Calculations on N at the coincidence interface of Rh(111) with N-terminated WC-type TaN(0001) (one solute atom per 1.00 nm², matched at 16:13 surface cells, rotated by 13.9°, TaN strained by 1.5% and 1.5%) with r2SCAN meta-GGA (remark: not checked against measurements; an idealized interface, with no sites tried inside the TaN) yield a segregation energy from an interstitial site in bulk Rh (negative if bound) (most stable site) of -0.62 eV. With r2SCAN meta-GGA, we obtain for B_Si-P_Si in tetragonal HfSiO₄ [I4₁/amd, tetragonal] (charge 0, atom: B with 4 O at 1.50 to 1.51 Å, part of the defect) a Bader charge of B (ground state) of 2.38 e. With HSE06 hybrid DFT, we obtain for Ca_Hf-Cuᵢ in monoclinic HfO₂ [P2₁/c, monoclinic] (charge 0, spin 1/2, about C1 symmetry, nucleus: Cu with 4 O at 1.90 to 1.94 Å, 1 Ca at 2.52 Å and 1 Hf at 2.58 Å, part of the defect and with the most spin) a net spin on the atom (in its Voronoi cell) of 0.653 electrons, a net p spin on the atom (in its PAW sphere) of -0.005 electrons and a net d spin on the atom (in its PAW sphere) of 0.672 electrons. Calculations on an isolated slab with 6 metal-atom layers built from bulk P21/c HfO₂ in the (001) orientation (2×1 cell, bare, doped with 1 Nb for Hf and 1 N for O per 53 Å² cell, dopants in the second cation layer) with r2SCAN+rVV10 (remark: this method missed its lab check) yield a segregation energy from the film's middle (negative if favorable) of -0.097 eV per Nb. Calculations on a surface Ta atom (bonded to 5 N, and to N of the adsorbate; 0.5 Å below the adsorbate-free surface's top heavy atom; one of 3 alike) beside intact adsorbed benzotriazole on clean cubic TaN(100) in a distorted geometry (coverage 0.65 per nm²) with r2SCAN+rVV10 (remark: the thin slab distorts; the surface is metastable, as it has a lower form) yield a shortest bond length Ta-N of 2.19 Å, a longest bond length Ta-N of 2.36 Å and a bond length Ta-N (to the adsorbate) of 2.18 Å. Calculations on a Zn atom (bonded to 5 O; 2.48 Å from the defect) at interstitial H (charge -1; as a hydroxyl; nearest metals Zn at 2.5 Å, In at 2.8 Å, Zn at 2.9 Å, Zn at 3.1 Å and In at 3.1 Å) in amorphous indium zinc oxide with an atomic In:Zn ratio of 1:2 with HSE06 on r2SCAN geometries (remark: such values missed their lab check; a learned potential made the glass; it may ionize in a larger cell; metals trap two of the electrons, and in HSE06 such forms are almost never as stable as charge +1) yield a quadrupole coupling C_Q of ⁶⁷Zn of 10.3 MHz. With r2SCAN with a full core hole, we obtain for an O atom (neighbours Ga at 1.85 Å (which has 4 O), Ga at 1.89 Å (4 O), Zn at 2.03 Å (4 O); 2.53 Å from the defect) at an O vacancy (charge +2; the missing O was bonded to 1 In, 1 Ga and 1 Zn; nearest metals Zn at 2.4 Å, In at 2.5 Å, Ga at 2.7 Å, Zn at 3.0 Å and In at 3.2 Å) in low-density a-InGaZnO₄ (ρ = 5.53 g/cm³) (1 eV broadening, energy scale calibrated to ZnO's measured peak) (remark: not checked against measurements; a learned potential made the glass) a peak cross-section of the O K-edge absorption (the only peak) of 1.63 Mb. Calculations on the reaction Si-O + HBr → Si-Br + H-O of one molecule with one Si-O bond in borophosphosilicate glass with three B and two P to 14 Si (modelled as Si28B6P4O75) (at one 1.62 Å bond picked for a low transition state, with the attacked Si bonded to 4 O, and the leaving O to 2 Si at an angle of 137° to the bond) with r2SCAN on r2SCAN+rVV10 geometries (remark: the same calculation in r2SCAN+rVV10 missed its lab check on reaction energies; the glass is a bond-switching model) yield a reaction energy (from the free gas and the empty glass, negative if favourable) of 1.01 eV. Calculations on a C atom (bonded to H, C and Co, and to 3 Cu of the surface) of intact adsorbed dicobalt hexacarbonyl tert-butylacetylene on clean Cu(111) (coverage 0.67 per nm²) with r2SCAN ΔSCF on r2SCAN+rVV10 geometries (remark: not checked against measurements; partly dissociated, with a bond stretched by over 18%) yield a core-level C 1s binding-energy shift (relative to C bonded to H, C and 2 Co in gaseous CCTBA, after adding the adsorbate-free surface's work function) of -2.00 eV, an initial-state part of the C 1s shift (relative to C bonded to H, C and 2 Co in gaseous CCTBA, after adding the adsorbate-free surface's work function) of 0.34 eV and a final-state (screening) part of the C 1s shift (relative to C bonded to H, C and 2 Co in gaseous CCTBA, after adding the adsorbate-free surface's work function) of -2.34 eV. With ωB97M-V/C-PCM//B3LYP-D4 with no outer waters and a literature proton hydration energy, we obtain for the loss of H⁺ and H₂O from [La(C₂H₇O₇P₂)(H₂O)₇]²⁺ to give [La(C₂H₆O₇P₂)(H₂O)₆]⁺ in aqueous solution (ligand, in any protonation state: 1-hydroxyethane-1,1-diphosphonate) (remark: the same calculation in ωB97M-V/SMD missed its lab check) a pKa at 25 °C of 0.3. With r2SCAN ΔSCF, we obtain for a Zr atom (bonded to 6 O at 2.03 to 2.25 Å and 1 F at 2.09 Å; bonded to the added F; 3.2 Å into the orthorhombic Hf0.5Zr0.5O2 from the electrode's outer plane that the polarization points towards) at interstitial F (2.5 Å into the orthorhombic Hf0.5Zr0.5O2 from the electrode's outer plane that the polarization points towards) in a stack of orthorhombic-phase Hf₀.₅Zr₀.₅O₂ layer contacted on both sides by W(001), with oxygen added at 6.0 atoms nm⁻² (remark: atoms' shifts narrowly missed their lab check; one small model of the interface; the stack has a lower, rebuilt form; includes a wider rearrangement of the stack; a final state screened by an electron from the metal, up to 1 eV under the poorly screened one; the oxide's binding energies are probably too high) a difference of the Zr 3d binding energy from that of gaseous ZrF4 (the solid's counted from the Fermi level, and the gas's from the vacuum level) of -9.14 eV. Calculations on a Ga atom (bonded to 4 O; 3.88 Å from the defect) at an O vacancy (charge 0; the missing O was bonded to 1 In and 2 Ga; nearest metals Ga at 1.2 Å, In at 2.2 Å, Ga at 2.6 Å, Ga at 2.8 Å and Ga at 3.5 Å) in amorphous indium gallium oxide with an atomic In:Ga ratio of 1:2 with LAK on r2SCAN geometries (remark: such values missed their lab check; a learned potential made the glass) yield a quadrupole coupling C_Q of ⁷¹Ga of 19.8 MHz. With r2SCAN meta-GGA, we obtain for Cl on O's site next to Sr on Zr's site in monoclinic ZrO2 [P21/c] (charge -1, on the O site with 3 Zr at 2.05 to 2.16 Å, atom: Cl with 4 Zr at 2.45 to 3.27 Å, 9 O at 2.60 to 3.02 Å and 1 Sr at 2.75 Å, part of the defect) a Bader charge of Cl (ground state) of -0.71 e. Calculations on single-layer AlInSSe₂ with the α-In₂Se₃ structure, layer sequence Se–Al–S–In–Se from the bottom (relaxed from a polar start, fourfold metal below and sixfold above) with r2SCAN+rVV10 yield a lattice constant of 3.872 Å. Calculations on regular Si–Si bond near the Si(001)/Si₄O₅N₂ interface (1.0 Å into the Si from interface 1, total charge 0, reaction: Si-Si + H2S → Si-SH + H-Si) with HSE06 hybrid DFT (remark: one path at one site in one model; not checked against measurements) yield an energy of the initial state relative to the neutral site alone and H2S in the gas of 0.18 eV, an energy of the transition state relative to the neutral site alone and H2S in the gas of 1.97 eV and an energy of the final state relative to the neutral site alone and H2S in the gas of 0.88 eV. With r2SCAN on HSE06 geometries, we obtain for Hf on Al's site next to N on O's site in α-Al2O3 [R-3c] (charge +1, spin 1/2, about C1 symmetry) a net spin on all the Al atoms of 0.00 electrons, a net spin on all the Hf atoms of 0.01 electrons, a net spin on all the N atoms of 0.79 electrons and a net spin on all the O atoms of 0.19 electrons. With r2SCAN meta-GGA, we obtain for interstitial O near the interface of amorphous HfO2 on amorphous In3GaZn2O8 (4.3 Å into the amorphous In3GaZn2O8 from interface 2, bonded to 1 In + 2 O at charge +2, bonded to 3 In + 1 Zn at charge -2) (remark: one site in one model; one charge is only metastable; the glass itself may hold the carrier; its depth differs with its charge; the same calculation in HSE06 missed its lab check) a transition level above valence band of amorphous In3GaZn2O8 (+1/0) of -0.44 eV. Calculations on a Janus monolayer of TaOBrI (NbOI₂-type) with Br facing up and I facing down (relaxed from a polar start) with r2SCAN meta-GGA (remark: not checked against measurements; it has no polar well) yield a calculated band gap of 1.18 eV. With r2SCAN with a full core hole, we obtain for an O atom (neighbours Zn at 1.90 Å (which has 4 O), Ga at 1.92 Å (4 O), Zn at 1.96 Å (4 O), In at 2.27 Å (6 O); 2.8 Å from the defect) at an O vacancy (charge +2; the missing O was bonded to 2 In and 1 Zn; nearest metals Zn at 2.4 Å, Zn at 2.6 Å, In at 2.7 Å, In at 3.0 Å and In at 3.1 Å) in amorphous phase of In-Ga-Zn-O with 2:1:3 cation stoichiometry (remark: such values missed their lab check; a learned potential made the glass) a shift of the onset of the O K-edge absorption (relative to the same atom without the defect) of -0.40 eV and a shift of the centroid of the O K-edge absorption (relative to the same atom without the defect) of -0.25 eV. With r2SCAN+rVV10//rev-vdW-DF2, we obtain for SiH₃SiHSiH₃ on δ-Ni₂Si(100) in the b < a < c setting, Ni-terminated, precovered with CO (5.7 nm⁻²) (1.05 nm² cell) (remark: the same calculation in rev-vdW-DF2 missed its lab check on clean surfaces; the layer rearranges into a higher form than its reference, and a lower one may exist; an adsorbate has partly split) a formation energy (against SiH4(g) and H2(g)) of -1.92 eV. Calculations on the reaction C2H2(g) → C2H2* (addition to dangling bonds; one C atom bonds to the bare site) at a bare C atom on otherwise H-covered diamond(110) (a neighbouring C bears H, 1.07 nm² cell) with r2SCAN+rVV10 yield a change in the cell's outward dipole (at the transition state, from the surface before the step) of -0.17 e Å and a change in the cell's outward dipole (with the products adsorbed, from the surface before the step) of -0.09 e Å. With r2SCAN-D4//ωB97X-D3(BJ), we obtain for gaseous Re(SiH3)Cl4 (remark: the singlet is spin-contaminated, so the true gap may be twice this; strong spin-orbit coupling is left out) an energy of the singlet relative to the triplet of 33.6 kJ/mol. Calculations on Sc on Ga's site next to interstitial N in wurtzite GaN [P63mc] (in its lowest form at each charge) with HSE06 hybrid DFT (remark: not checked against measurements) yield a change in formation energy at a hydrostatic volume change of -1.5% (charge +1, Fermi level at the valence band top) of 327 meV, a change in formation energy at a hydrostatic volume change of +1.5% (charge +1, Fermi level at the valence band top) of -317 meV, a change in formation energy at -2% biaxial strain in the (001) plane (charge +1, Fermi level at the valence band top) of 977 meV, a change in formation energy at +2% biaxial strain in the (001) plane (charge +1, Fermi level at the valence band top) of -808 meV, a change in formation energy at -1% strain under uniaxial stress along [100] in the most favourable orientation (charge +1, Fermi level at the valence band top) of 139 meV and a change in formation energy at +1% strain under uniaxial stress along [100] in the most favourable orientation (charge +1, Fermi level at the valence band top) of -159 meV. Calculations on ZrO₂ with the monoclinic P21/c structure and dual cation substitution by Y (6.25%) and Nb (6.25%) (clamped to the polar phase's (001) plane at +2% biaxial strain, in its own lowest orientation, one quasi-random Zr28Y2Nb2O64 cell) with HSE06 on r2SCAN+rVV10 geometries (remark: not checked against measurements) yield a calculated band gap (counting any defect levels) of 4.56 eV. Calculations on W diffusion along the coincidence interface of Mo(001) with TiN(001) (matched at 8:9 surface cells, rotated by 45°, TiN strained by -0.7% and -0.7%) with GGA-PBEsol (remark: the same calculation in r2SCAN missed its lab check; an idealized interface) yield a migration barrier of the pair of substitutional W and a vacancy on Mo sites (along [010]) of 1.98 eV, a migration barrier of the pair of substitutional W and a vacancy on Mo sites (along [-100]) of 1.98 eV, a migration barrier of the W interstitial or interstitialcy (along [010]) of 2.00 eV and a migration barrier of the W interstitial or interstitialcy (along [-100]) of 2.00 eV. With HISS, we obtain for a Ge dangling bond backed by two Si and one Ge near the interface of SiO₂ on relaxed Si₀.₅Ge₀.₅(001) (0.5 Å into the Si0.5Ge0.5 from interface 2, total charge 0, reaction: Ge• + HF → Ge-F + H) (remark: one path at one site in one model; the released atom ends up bonded, not free; not checked against measurements) a forward barrier of 1.32 eV, a reverse barrier of 1.33 eV and a reaction energy (final less initial state) of 0.00 eV. With r2SCAN meta-GGA, we obtain for Zn diffusion along the coincidence interface of Ru(0001) with Si-terminated 3C-SiC(111) (matched at 4:3 surface cells, rotated by 30°, SiC strained by 1.4% and 1.4%) (remark: this method missed its lab check; an idealized interface) an activation energy including any defect formation (along [2-1-10]) of 3.64 eV, an activation energy including any defect formation (along [01-10]) of 3.64 eV, an activation energy in the easiest direction minus the bulk's of -1.07 eV and an activation energy in the easiest direction minus the bulk's, plus the segregation energy of -1.80 eV. Calculations on solid Mn(C7H11)(CO)3 (C7H11 has SMILES C=C(C)[CH-]C(=C)C) (molecular crystal, space group P21/m, 2 formula units per primitive cell) with r2SCAN-D4//rev-vdW-DF2 (remark: the same calculation in rev-vdW-DF2 missed its lab check on differences between like compounds) yield a static sublimation energy (no vibrations) of 84.0 kJ/mol, a sublimation enthalpy at 298 K of 78.9 kJ/mol and a D4 dispersion part of the static sublimation energy of 50.3 kJ/mol. With transition-state theory on r2SCAN+rVV10, we obtain for the reaction Si-C + H2S → Si-SH + H-C of one molecule with one Si-C bond in Si₄₀C₄₄H₆₀ model of a-SiC:H at 42 at% H (at one 1.86 Å bond picked as typical, with the attacked Si bonded to 1 H and 3 C, and the leaving C to 4 Si at angles of 95°, 104° and 109° to the bond) (remark: not checked against measurements; the glass is a bond-switching model; no tunnelling or back reaction) a log10 of the prefactor in s⁻¹ (including the zero-point term, 25 °C) of 14.6, a log10 of the rate constant in s⁻¹ (once the molecule is beside the bond, 400 °C) of -7.1, a log10 of the rate per bond in s⁻¹ (in equilibrium with the gas at 1 bar, 400 °C) of -19.6, a log10 of the prefactor in s⁻¹ (including the zero-point term, 400 °C) of 13.6, a log10 of the rate constant in s⁻¹ (once the molecule is beside the bond, 900 °C) of 1.5 and a log10 of the rate per bond in s⁻¹ (in equilibrium with the gas at 1 bar, 900 °C) of -9.0. Calculations on the gas-phase reaction AlMeCl2(OH2) → AlMeCl2 + H2O with a collision-limit estimate on PBE0-D3(BJ) (remark: not checked against measurements) yield a log10 of an upper bound on the high-pressure rate constant in s⁻¹ (200 °C) of 6.9, a log10 of an upper bound on the high-pressure rate constant in s⁻¹ (300 °C) of 8.7 and a log10 of an upper bound on the high-pressure rate constant in s⁻¹ (400 °C) of 9.9. Calculations on vacancy-mediated migration of indium in hexagonal niobium nitride NbN [P6̄m2, hexagonal] (on Nb's site, paired with a vacancy of Nb) with r2SCAN meta-GGA yield a Bader charge of In (in the lowest state) of 1.35 e, a magnetic moment of In (in the lowest state) of 0 μB, a relaxation volume (in the lowest state) of -0.9 Å³, a shortest In-N distance (in the lowest state) of 2.28 Å and a shortest In-Nb distance (in the lowest state) of 2.85 Å. With r2SCAN on HSE06 geometries, we obtain for C_N-v_B in cubic BN (charge 0, spin 1, about C3v symmetry) a net spin on all the B atoms of -0.04 electrons, a net spin on all the C atoms of -0.08 electrons and a net spin on all the N atoms of 2.13 electrons.